Computed values

Task: estimate the TM result for Fe substituting for Ta (site 1 of 2) in 6R-TaS2 in R3m (1 in 8) (remark: doubtful: it includes the strain energy of another functional's geometry).
Answer: substitution energy E$_{sub}$ 1.94 eV

Q: What does DFT (PBEsol) give for an oxygen dopant on a boron site (site 1 of 3) in YB$_4$ in P4/mbm, tetragonal (1 out of 32)?
A: The density of electronic states g(E) within roughly 0.4 eV on either side of the Fermi level is 0.159 states/eV per atom.

Task: estimate the HISS result for Ca3Y3As2PS3 in Cm (remark: doubtful).
Answer: electron effective mass m* 0.31 m_e

Q: What does AM05 give for a free-standing 2D crystal of CrCl$_3$?
A: The calculated E$_{gap}$ is 1.63 eV.

Q: What does r2SCAN+D3(BJ) give for an oxygen dopant on a nitrogen site (site 2 of 6) in HfZrTi$_4$N$_6$ in P3m1, trigonal (1 out of 24)?
A: The density of electronic states g(E) within roughly 0.4 eV on either side of the Fermi level is 0.387 states/eV per atom.

Task: estimate the SG4 result for a neutral vanadium-site vacancy in HfVAl$_2$ in P4/mmm, tetragonal (supercell of 32 atoms).
Answer: density of electronic states g(E) within roughly 0.4 eV on either side of the Fermi level 0.788 states/eV per atom

Task: estimate the DFT (PBEsol) result for the (010) facet of La$_2$RhSn$_4$ in Amm2, orthorhombic (t$_{film}$ = 11.5 Å).
Answer: surface energy σ 1.15 J m-2

Q: What does hybrid DFT (HSE06) give for a selenium dopant on an antimony site in CsSnSb in P3m1, trigonal (1 out of 9) (remark: doubtful)?
A: The calculated widest band gap in the vicinity of the Fermi level is 0.307 eV, the total magnetic moment per cell is 0.500 Bohr magnetons and the highest spin magnetic moment among all atomic sites is 0.034 Bohr magnetons.

Task: estimate the DFT (r2SCAN) result for the (001) facet of Na$_2$IrO$_4$ in C2/m, monoclinic (t$_{film}$ = 5.2 Å).
Answer: WF 4.55 eV

Task: estimate the hybrid DFT (HSE06) result for CsBeCl3 in C2/m.
Answer: calculated E$_{gap}$ 7.00 eV

Task: estimate the DFT (PBEsol) result for Cr$_5$Mn in C2/m, monoclinic.
Answer: minimum optical phonon frequency ω$_{min}$ at the Γ point (imaginary modes negative) 159.4 cm⁻¹

Q: What does DFT (r2SCAN) give for a bismuth dopant on a calcium site in CaCrF$_6$ in R$\bar{3}$, rhombohedral (1 out of 4)?
A: The lattice constant a is 5.287 Å, the lattice parameter c is 14.28 Å, the average of the 6 shortest interatomic distances from the doping site is 2.271 Å and the relative change in mean atomic volume is 0.642 %.

Q: What does PBEsol+DMFT give for the (100) facet of LaRhGeO in P4/nmm, tetragonal (t$_{film}$ = 8.2 Å)?
A: The maximum PM-phase persistent d-shell moment is 0.054 Bohr magnetons and the highest instantaneous on-site magnetic moment of the d electrons is 1.196 Bohr magnetons.

Q: What does DFT (PBEsol) give for the (10-11) surface of LaMn6Sn4Ge2 in P6/mmm (12.2 Å film)?
A: The density of electronic states g(E) within roughly 0.2 eV on either side of the Fermi level is 0.630 states/eV per atom, the DOS spin polarization near E$_F$ is -11.99 % and the highest spin magnetic moment among all atomic sites is 3.129 Bohr magnetons.

Task: estimate the vdW-DF-C09 result for Mg$_3$PtGa$_3$Ge$_2$ in P$\bar{6}$2m, hexagonal (remark: doubtful: it includes the strain energy of another functional's geometry).
Answer: ΔH$_f$ -0.37 eV atom⁻¹

Q: What does DFT (PBEsol) give for HfTiGe in I4/mmm?
A: The ΔH$_f$ is -0.73 eV atom⁻¹.

Q: What does DFT (r2SCAN) give for the (10$\bar{1}$0) facet of SrCu$_3$Si$_2$ in P6$_3$/mmc, hexagonal (t$_{film}$ = 3.5 Å)?
A: The surface energy σ is 1.19 J m-2.

Q: What does DFT (PBEsol) give for a niobium dopant on an antimony site in Pd$_2$SbTe$_3$ in P$\bar{3}$, trigonal (1 out of 6)?
A: The substitution energy E$_{sub}$ is 1.96 eV.

Task: estimate the DFT (PBEsol) result for PtCoAl$_3$ in P2$_1$/m, monoclinic.
Answer: density of electronic states g(E) within roughly 0.4 eV on either side of the Fermi level 0.515 states/eV per atom

Task: estimate the hybrid DFT (HSE06) result for W substituting for Mo (next to 2 Mo and 6 V) in V3Mo4 in R-3 (1 in 16).
Answer: density of electronic states g(E) within roughly 0.4 eV on either side of the Fermi level 0.582 states/eV per atom

Q: What does AM05 give for a neutral mercury-site vacancy in Hg$_3$S$_2$F$_2$ in I2$_1$3, cubic (vs. pure elements, 28 atoms/cell) (remark: doubtful: the cell, or its vacuum, may be too small for this result)?
A: The formation energy E$_f$ is 1.96 eV.

Task: estimate the DFT (PBEsol) result for the (110) surface of Ta2MnFe in Fm-3m (6.4 Å film).
Answer: WF 4.69 eV

Q: What does SevenNet-l3i5 (machine-learned potential) give for the (100) facet of MgAg$_2$GeTe$_4$ in I$\bar{4}$2m, tetragonal (t$_{film}$ = 9.5 Å)?
A: The surface energy σ is 0.42 J m-2.

Q: What does DFT (r2SCAN) give for a neutral hafnium-site vacancy in HfNbZn$_2$ in P4/mmm, tetragonal (supercell of 32 atoms)?
A: The density of electronic states g(E) within roughly 0.4 eV on either side of the Fermi level is 0.646 states/eV per atom.

Task: estimate the r2SCAN+D3(BJ)-ATM result for a bismuth dopant on a selenium site (site 2 of 2) in Cd$_5$Zn$_5$S$_8$Se$_2$ in Cm, monoclinic (1 out of 4) (remark: doubtful).
Answer: total magnetic moment per cell 0.333 Bohr magnetons and highest spin magnetic moment among all atomic sites 0.086 Bohr magnetons

Q: What does DFT (PBEsol) give for a neutral Rb-site vacancy in La1 Rb1 S2 in R-3m, rhombohedral (calculated in a cell of 28 atoms) (remark: doubtful)?
A: The total magnetic moment per cell is 0.483 Bohr magnetons and the highest spin magnetic moment among all atomic sites is 0.028 Bohr magnetons.

Q: What does DFT (LDA) give for Ag$_2$In$_4$BiSbTe$_4$ in C222, orthorhombic?
A: The G$_H$ is 16.42 GPa, the modulus of elasticity (Hill average) is 44.06 GPa, the max. Γ phonon freq. (computed cell) is 179.4 cm⁻¹, the Poisson's ratio (Voigt–Reuss–Hill average) is 0.342, the polycrystalline longitudinal elastic wave velocity v$_l$ is 3.300 km/s and the transverse wave speed c$_T$ in a polycrystalline solid is 1.617 km/s.

Q: What does SevenNet-0 (machine-learned potential) give for a gadolinium dopant on an indium site (site 1 of 2) in In$_3$Te$_4$ in R$\bar{3}$m, rhombohedral (1 out of 12) (remark: doubtful: it includes the strain energy of another functional's geometry)?
A: The substitution energy E$_{sub}$ is -2.60 eV.

Task: estimate the DFT (LDA) result for the (010) facet of PbCd$_3$S$_4$ in Cm, monoclinic (t$_{film}$ = 10.5 Å).
Answer: calculated lowest direct bandgap 1.345 eV

Task: estimate the r2SCAN+SOC result for the neutral strontium self-interstitial in Ba$_2$Sr$_2$Cu in P4/mmm, tetragonal (vs. pure elements, 30 atoms/cell) (remark: doubtful: the cell, or its vacuum, may be too small for this result).
Answer: formation energy E$_f$ 0.83 eV

Task: estimate the MACE-MPA-0 (machine-learned potential) result for Mn$_2$Co$_4$SiGe in P4/mmm, tetragonal.
Answer: average volume per atom 11.4 Å³/atom

Q: What does r2SCAN+rVV10 give for a neutral Rb interstitial in Cs2RbAlCl6 in Fm-3m (30-atom cell)?
A: The total magnetic moment per cell is 1 Bohr magnetons and the highest spin magnetic moment among all atomic sites is 0.456 Bohr magnetons.